otherwise hydrogen-terminated Si(110) surface, gain peak (mostly the Si-H stretch of SiH2 bonded to two Si) in the infrared difference spectrum (after less before, reacting groups only, field normal to the surface, 20 cm-1 line width) of the step Si2H6(g) → Si2H5* + H* (at two bonded surface atoms (bare Si and bare Si)), 1.3 nm² per periodic cell | r²SCAN+rVV10 (remark: the product may have lower forms) | harmonic frequency 2153 cm-1